Computed values

r2SCAN+D4 predicts that Ga4AsSb3 in Pmm2 has a computed minimum direct band gap of 0.346 eV. In experiments on GaAs0.25Sb0.75 (alloy, F-43m), the band gap is 0.68 eV (polycrystal, 300 K, optical).